the beryllium mercury sulfide BeHgS2 (R3m) was studied in DFT (PBEsol), where its elastic-constant Debye temperature TD equals 273.2 K.
Within DFT (PBEsol), Mg2GeO4 (P-3m1) is found to have an elastic-constant Debye temperature TD of 590.7 K.
Within hybrid DFT (HSE06), Cs2AsPS6 (Imm2) is found to have an elastic-constant Debye temperature TD of 113.8 K.
Within DFT (PBEsol), Pd5Sn intermetallic (C2/m) is found to have an elastic-constant Debye temperature TD of 275.8 K.
Within DFT (PBEsol), Ca4N2BrI (R-3m) is found to have an elastic-constant Debye temperature TD of 371.3 K.
Within DFT (r2SCAN), TaAu2 intermetallic (Cmmm) is found to have an elastic-constant Debye temperature TD of 246.1 K.
Within DFT (r2SCAN), Y3AsSb2 (Fmmm) is found to have an elastic-constant Debye temperature TD of 301.6 K.
the manganese iron rhodium silicide Mn4FeRh7Si4 (P-43m) was studied in PET-OMat-S (machine-learned potential), where its elastic-constant Debye temperature TD equals 374.6 K.
ZrTaRu intermetallic (I4mm) was studied in DFT (PBEsol), where its elastic-constant Debye temperature TD equals 358.7 K.
FePt6 intermetallic (Immm) was studied in SevenNet-0 (machine-learned potential) (remark: doubtful: it relaxed to a cell whose proportions differ from the given one's by over 8%), where its elastic-constant Debye temperature TD equals 192.6 K.
AlB2P2As (C2) was studied in PET-MAD-S 1.6 (machine-learned potential), where its elastic-constant Debye temperature TD equals 687.7 K.
Sc4TaS2 (Cmcm) was studied in PET-MAD-S 1.6 (machine-learned potential), where its elastic-constant Debye temperature TD equals 375.9 K.